Computed values

gaseous HfCl(OEt)⁻, doublet, anion of: chloro(ethoxo)hafnium by ωB97X-D3(BJ) → Hf–Cl interatomic distance 2.452 angstrom, Hf–O interatomic distance 1.951 angstrom, angle Cl-Hf-O 179 °
reactant complex of the gas-phase reaction HfCp2Cl2 + B(OH)(OSiH3)2 → Hf(OB(OSiH3)2)Cp2Cl + HCl, singlet; second reactant: a molecular model of boron's hydroxyl; surface modeled: silica by ωB97X-D3(BJ) → Hf–Cl separation for the bond that undergoes scission in the reaction 2.44 angstrom, MBO(Hf–Cl) for the bond broken during the reaction 0.94, H–O separation for the bond that undergoes scission in the reaction 0.97 angstrom, MBO(H–O) for the bond broken during the reaction 0.85, Hf–O distance (bond formed in the reaction) 3.94 angstrom, Mayer bond order (MBO) of the Hf–O bond created during the reaction 0.04
the transition state of the gas-phase protolysis HfCl4 + CH3OH → Hf(CH3O)Cl3 + HCl, singlet path by ωB97X-D3(BJ) → length of the breaking Hf–Cl bond 2.76 angstrom, Hf–Cl Mayer BO (bond being broken) 0.40, length of the breaking H–O bond 1.44 angstrom, H–O Mayer BO (bond being broken) 0.19, length of the forming Hf–O bond 2.00 angstrom, Mayer bond index for the forming Hf-O bond 0.84
the gas-phase reaction HfCpCl3 + HOSiH2OSiH2OH → Hf(OSiH2OSiH2OH)CpCl2 + HCl, second reactant: a molecular model of a pair of neighbouring silanols; surface modeled: silica by ωB97X-D3(BJ) → R_Hf–Cl (reacting bond in reactant 1) 2.35 angstrom, Mayer bond index for the Hf-Cl bond that reacts in the first reactant 1.10, Hirshfeld atomic charge on hafnium in reactant 1 0.56 e, H-O distance (shorter reacting bond in the second reactant) 0.96 Å, H-O Mayer bond order (shorter reacting bond in the second reactant) 0.94, H-O distance (longer reacting bond in the second reactant) 0.97 Å
gaseous HfCl3(NMe2)⁻, doublet, anion of: trichloro(dimethylamido)hafnium by ωB97X-D3(BJ) → Hf–Cl interatomic distance (central atom to ligand) 2.449 angstrom, Hf–N interatomic distance 2.039 angstrom, smallest Cl–Hf–Cl valence angle 97 °, widest angle at hafnium between two Hf–Cl bonds 140 °, smallest angle subtended at hafnium by its chlorine and nitrogen neighbours 97 °, largest Cl–Hf–N bond angle 136 °
reactant complex of the gas-phase reaction HfCpCl3 + Si(NH2)4 → Hf(NH2)CpCl2 + SiCl(NH2)3, singlet; second reactant: a molecular model of an amino group; surface modeled: silicon nitride by ωB97X-D3(BJ) → Hf–Cl separation for the bond that undergoes scission in the reaction 2.50 angstrom, MBO(Hf–Cl) for the bond broken during the reaction 0.87, Si–N separation for the bond that undergoes scission in the reaction 1.78 angstrom, MBO(Si–N) for the bond broken during the reaction 0.96, Hf–N distance (bond formed in the reaction) 2.38 angstrom, Mayer bond order (MBO) of the Hf–N bond created during the reaction 0.48
reactant complex of the gas-phase reaction HfCpCl3 + Si(OH)3(Si(OH)3) → Hf(Si(OH)3)CpCl2 + SiCl(OH)3, singlet; second reactant: a molecular model of an oxygen vacancy, which is an Si-Si bond; surface modeled: silica by ωB97X-D3(BJ) → Hf–Cl separation for the bond that undergoes scission in the reaction 2.53 angstrom, MBO(Hf–Cl) for the bond broken during the reaction 0.70, scissile Si–Si bond distance 2.31 angstrom, bond order (Mayer) of the cleaving Si–Si bond 0.89, Hf–Si distance (bond formed in the reaction) 3.53 angstrom, Mayer bond order (MBO) of the Hf–Si bond created during the reaction 0.00
transition state of the gas-phase reaction HfCp2Cl2 + C6H5OH → Hf(OC6H5)Cp2Cl + HCl, singlet path; second reactant: a molecular model of a phenolic hydroxyl; surface modeled: an oxidised carbon mask, or a resist by ωB97X-D3(BJ) → length of the breaking Hf–Cl bond 3.38 angstrom, Hf–Cl Mayer BO (bond being broken) 0.38, length of the breaking H–O bond 1.07 angstrom, H–O Mayer BO (bond being broken) 0.64, length of the forming Hf–O bond 2.20 angstrom, Mayer bond index for the forming Hf-O bond 0.49
gas-phase reaction HfCp2Cl2 + cyclo[NHSiH2NHSiH2] → Hf(cyclo[NSiH2NHSiH2])Cp2Cl + HCl, second reactant: a molecular model of a silazane ring of two Si; surface modeled: silicon nitride by ωB97X-D3(BJ) → R_Hf–Cl (reacting bond in reactant 1) 2.41 angstrom, Mayer bond index for the Hf-Cl bond that reacts in the first reactant 1.03, Hirshfeld atomic charge on hafnium in reactant 1 0.51 e
the gas-phase ligand exchange HfCl4 + Al(CH3)3 → Hf(CH3)Cl3 + Al(CH3)2Cl by ωB97X-D3(BJ) → R_Hf–Cl (reacting bond in reactant 1) 2.31 angstrom, Mayer bond index for the Hf-Cl bond that reacts in the first reactant 1.17, Hirshfeld atomic charge on hafnium in reactant 1 0.66 e, Al–C bond length (reacting bond, second reactant) 1.96 angstrom, Mayer bond order of the reacting Al-C bond in the second reactant 1.05, aluminum partial charge in reactant 2 (Hirshfeld scheme) 0.59 e
gaseous HfCl2(NEtMe)⁻, singlet, anion of: dichloro(ethylmethylamido)hafnium by ωB97X-D3(BJ) → Hf–Cl interatomic distance (central atom to ligand) 2.413 angstrom, Hf–N interatomic distance 2.036 angstrom, Cl–Hf–Cl valence angle 143 °, smallest angle subtended at hafnium by its chlorine and nitrogen neighbours 107 °, largest Cl–Hf–N bond angle 110 °
intermediate in the gas-phase exchange of ligands between HfCl$_4$ and SiH$_2$Cl$_2$ to give HfHCl$_3$ and SiHCl$_3$, singlet spin state, old bonds retained alongside the new by ωB97X-D3(BJ) → Hf–Cl separation for the bond that undergoes scission in the reaction 2.71 angstrom, MBO(Hf–Cl) for the bond broken during the reaction 0.35, Si–H separation for the bond that undergoes scission in the reaction 1.68 angstrom, MBO(Si–H) for the bond broken during the reaction 0.50, Hf–H distance (bond formed in the reaction) 1.95 angstrom, Mayer bond order (MBO) of the Hf–H bond created during the reaction 0.42
gas-phase reaction HfCpCl3 + Si(OH)(CH3)(OSiH3)2 → Hf(OSi(CH3)(OSiH3)2)CpCl2 + HCl, second reactant: a molecular model of a silanol beside a methyl; surface modeled: a low-k organosilicate by ωB97X-D3(BJ) → R_Hf–Cl (reacting bond in reactant 1) 2.35 angstrom, Mayer bond index for the Hf-Cl bond that reacts in the first reactant 1.10, Hirshfeld atomic charge on hafnium in reactant 1 0.56 e, H–O bond length (reacting bond, second reactant) 0.96 angstrom, Mayer bond order of the reacting H-O bond in the second reactant 0.93
the reactant complex of the gas-phase reaction HfCl4 + Si(NH2)4 → Hf(NH2)Cl3 + SiCl(NH2)3, singlet; second reactant: a molecular model of an amino group; surface modeled: silicon nitride by ωB97X-D3(BJ) → Hf–Cl separation for the bond that undergoes scission in the reaction 2.43 angstrom, MBO(Hf–Cl) for the bond broken during the reaction 0.90, Si–N separation for the bond that undergoes scission in the reaction 1.77 angstrom, MBO(Si–N) for the bond broken during the reaction 0.99, Hf–N distance (bond formed in the reaction) 2.36 angstrom, Mayer bond order (MBO) of the Hf–N bond created during the reaction 0.43
transition state of the gas-phase reaction HfCpCl3 + Si(OH)(CH3)(OSiH3)2 → Hf(OSi(CH3)(OSiH3)2)CpCl2 + HCl, singlet path; second reactant: a molecular model of a silanol beside a methyl; surface modeled: a low-k organosilicate by ωB97X-D3(BJ) → length of the breaking Hf–Cl bond 2.88 angstrom, Hf–Cl Mayer BO (bond being broken) 0.40, length of the breaking H–O bond 1.43 angstrom, H–O Mayer BO (bond being broken) 0.17, length of the forming Hf–O bond 2.04 angstrom, Mayer bond index for the forming Hf-O bond 0.74
gaseous HfClBr3, name: tribromochlorohafnium by ωB97X-D3(BJ) → Hf–Cl interatomic distance 2.310 angstrom, Hf–Br interatomic distance (central atom to ligand) 2.457 angstrom, Br–Hf–Br valence angle 110 °, angle Br-Hf-Cl 109 °
gas-phase reaction HfCpCl3 + cyclo[OSiH2OSiH2OSiH2OSiH2] → Hf(OSiH2OSiH2OSiH2OSiH2Cl)CpCl2, second reactant: a molecular model of a siloxane ring of four Si; surface modeled: silica by ωB97X-D3(BJ) → R_Hf–Cl (reacting bond in reactant 1) 2.35 angstrom, Mayer bond index for the Hf-Cl bond that reacts in the first reactant 1.10, Hirshfeld atomic charge on hafnium in reactant 1 0.56 e, Si–O bond length (reacting bond, second reactant) 1.63 angstrom, Mayer bond order of the reacting Si-O bond in the second reactant 1.12, Hirshfeld atomic charge of Si at the reaction center in reactant 2 0.5 e
gaseous HfClBr, name: bromochlorohafnium by ωB97X-D3(BJ) → Hf–Cl interatomic distance 2.323 angstrom, Hf–Br interatomic distance 2.468 angstrom, angle Br-Hf-Cl 177 °
gas-phase ligand exchange between HfCl$_4$ and Al(C$_2$H$_5$)$_3$ to form Hf(C$_2$H$_5$)Cl$_3$ and Al(C$_2$H$_5$)$_2$Cl by ωB97X-D3(BJ) → R_Hf–Cl (reacting bond in reactant 1) 2.31 angstrom, Mayer bond index for the Hf-Cl bond that reacts in the first reactant 1.17, Hirshfeld atomic charge on hafnium in reactant 1 0.66 e, Al–C bond length (reacting bond, second reactant) 1.96 angstrom, Mayer bond order of the reacting Al-C bond in the second reactant 1.03, aluminum partial charge in reactant 2 (Hirshfeld scheme) 0.57 e
entrance-channel complex of the gas-phase HfCl$_4$ + Si(NH$_2$)$_3$ → HfCl$_3$ + SiCl(NH$_2$)$_3$ reaction, doublet; second reactant: a molecular model of a K centre, which is a threefold Si with an unpaired electron; surface modeled: silicon nitride by ωB97X-D3(BJ) → Hf–Cl separation for the bond that undergoes scission in the reaction 2.43 angstrom, MBO(Hf–Cl) for the bond broken during the reaction 0.91, Si–Cl distance (bond formed in the reaction) 3.35 angstrom, Mayer bond order (MBO) of the Si–Cl bond created during the reaction 0.03
gaseous HfCl(NMe2)2, name: chlorobis(dimethylamido)hafnium by ωB97X-D3(BJ) → Hf–Cl interatomic distance 2.386 angstrom, Hf–N interatomic distance (central atom to ligand) 2.017 angstrom, angle Cl-Hf-N 120 °, N–Hf–N valence angle 119 °
transition state of the gas-phase reaction HfCpCl3 + C6H5OH → Hf(OC6H5)CpCl2 + HCl, singlet path; second reactant: a molecular model of a phenolic hydroxyl; surface modeled: an oxidised carbon mask, or a resist by ωB97X-D3(BJ) → length of the breaking Hf–Cl bond 2.95 angstrom, Hf–Cl Mayer BO (bond being broken) 0.35, length of the breaking H–O bond 1.47 angstrom, H–O Mayer BO (bond being broken) 0.16, length of the forming Hf–O bond 2.05 angstrom, Mayer bond index for the forming Hf-O bond 0.74
gas-phase reaction HfCpCl3 + cyclo[OSiH2OSiH2OSiH2] → Hf(OSiH2OSiH2OSiH2Cl)CpCl2, second reactant: a molecular model of a siloxane ring of three Si; surface modeled: silica by ωB97X-D3(BJ) → R_Hf–Cl (reacting bond in reactant 1) 2.35 angstrom, Mayer bond index for the Hf-Cl bond that reacts in the first reactant 1.10, Hirshfeld atomic charge on hafnium in reactant 1 0.56 e, Si–O bond length (reacting bond, second reactant) 1.64 angstrom, Mayer bond order of the reacting Si-O bond in the second reactant 1.11, Hirshfeld atomic charge of Si at the reaction center in reactant 2 0.51 e
gas-phase reaction HfCpCl3 + C6H5OH → Hf(OC6H5)CpCl2 + HCl, second reactant: a molecular model of a phenolic hydroxyl; surface modeled: an oxidised carbon mask, or a resist by ωB97X-D3(BJ) → R_Hf–Cl (reacting bond in reactant 1) 2.35 angstrom, Mayer bond index for the Hf-Cl bond that reacts in the first reactant 1.10, Hirshfeld atomic charge on hafnium in reactant 1 0.56 e, H–O bond length (reacting bond, second reactant) 0.96 angstrom, Mayer bond order of the reacting H-O bond in the second reactant 0.96